## bare Ru(0001), reaction Ta(NtBu)(NMe2)3 → C10H26N4Ta* + H* (by C-H scission; Ta(NtBu)(NMe2)3 = (tert-butylimido)tris(dimethylamido)tantalum) at a full inhibitor layer of butanethiol (bound by BuSH → C4H9S* + ½ H2; 5.7 per nm²), 1.57 nm² cell, gas at 10 Pa
transition-state theory on rev-vdW-DF2//r2SCAN+rVV10 results
remark: not checked against measurements; a surface atom is drawn up, over an unknown barrier; from a constrained structure, not a true saddle; with estimated vibrations
Arrhenius activation energy of the reaction from the adsorbed state (250 °C): 5.44 eV
log10 of the rate constant of the reaction from the adsorbed state in s⁻¹ (250 °C): -43.6
log10 of the reaction probability per collision (250 °C): -58.2

## chlorinated m-HfO2(-111) (2.3 terminal Cl/nm², 6.9 bridging Cl/nm²), reaction Mo(CO)6 → Mo(CO)5* + CO, at a gas pressure of 10 Pa, in a 1.31 nm² simulation cell
transition-state theory on ωB97M-V//r2SCAN+rVV10 results
remark: r2SCAN+rVV10 missed its lab check on sticking probabilities; includes the strain of a crowded layer
Arrhenius activation energy of the reaction from the adsorbed state (250 °C): 1.37 eV
log10 of the rate constant of the reaction from the adsorbed state in s⁻¹ (250 °C): 0.8
log10 of the reverse rate constant in s⁻¹ (250 °C): 7.1
log10 of the reaction probability per collision (250 °C): -11.7